clean (110) surface of molybdenum, surface Mo atom (bonded to 10 Mo, and to C and Hf of the adsorbate; level with the adsorbate-free surface's top heavy atom; one of 2 alike) beside intact adsorbed HfCp2Me2, coverage 0.89 × 10¹⁴ cm⁻² | r²SCAN ΔSCF on r²SCAN+rVV10 geometries (remark: its lab check passed, but had no case like this; partly dissociated, with a bond stretched by over 18%; at best metastable, as a reacted form is lower) | molybdenum 3d5/2 electron binding energy below the Fermi level after calibration against a single experimental peak 227.58 eV | Mo 3d5/2 core-level shift with respect to the substrate line -0.31 eV | Mo 3d5/2 initial-state shift vs. the substrate line -0.30 eV | final-state contribution to the Mo 3d5/2 core-level shift relative to the substrate peak -0.01 eV
Zn(H3SiO4)(H2O)5⁺ (aq), octahedral, singlet, ligand bound by 1 O, protonated at O ×3; ligand, in any protonation state: silicate | ωB97M-V/SMD//B3LYP-D4 with 12 explicit outer waters | total intrinsic atomic orbital (IAO) charge on the outer waters 0.26 e